1. fluorite-type PtAl2, +3.38% shear strain between [001] and [110]: vdW-DF-cx lowest optical phonon at the zone centre (negative if imaginary) 232.8 cm⁻¹
2. In6N3PAs2 (P31m): PET-OMAD-S (machine-learned potential) lowest optical phonon at the zone centre (negative if imaginary) 55.06 cm⁻¹